{"formula": "alpha-alumina", "sg": "R3̄c", "case": "nitrogen incorporated on the oxygen sublattice (N_O), charge +2, spin 1/2, about C1 symmetry, nucleus: Al with 6 O at 1.84 to 2.04 Å, 2.88 Å from the atom with the most spin", "xc": "r²SCAN on HSE06 geometries", "remark": "the isotropic part lacks core polarization", "isotropic ²⁷Al hyperfine coupling a [MHz]": 14.3, "axial ²⁷Al hyperfine coupling b (A∥ = a + 2b) [MHz]": 2.07}
{"formula": "wurtzite AlN", "sg": "P63mc", "case": "C on Al's site, charge 0, spin 1/2, about Cs symmetry, nucleus: Al with 4 N at 1.85 to 1.99 Å, 3.06 Å from the atom with the most spin, mean of 2 alike", "xc": "HSE", "remark": "the isotropic part lacks core polarization", "isotropic ²⁷Al hyperfine coupling a [MHz]": 14.8, "axial ²⁷Al hyperfine coupling b (A∥ = a + 2b) [MHz]": 1.42}